Simulation summary

Within harmonic transition-state theory on rev-vdW-DF2, the reaction Ti(N(CH3)2)(NH2)(Cp)* → Ti(NH2)(Cp)* + N(CH3)2* on N/Ti-terminated TiN(100) (remark: this method missed its lab check on barriers) is found to have a log10 of the rate constant of the forward reaction in s⁻¹ at 200 °C of -3.0, a log10 of the rate constant of the forward reaction in s⁻¹ at 300 °C of -0.2, a log10 of the rate constant of the forward reaction in s⁻¹ at 400 °C of 1.8 and a log10 of the backward rate constant in site⁻¹ s⁻¹ at 300 °C and unit coverages of 6.7.
the elementary step CH3C* → CH3* + C* on the Al-terminated (110) surface of γ-phase TiAl was studied in harmonic transition-state theory on RPBE//rev-vdW-DF2, where its log10 of the rate constant of the forward reaction in s⁻¹ at 200 °C equals -0.9, its log10 of the rate constant of the forward reaction in s⁻¹ at 300 °C equals 1.5 and its log10 of the rate constant of the forward reaction in s⁻¹ at 400 °C equals 3.2.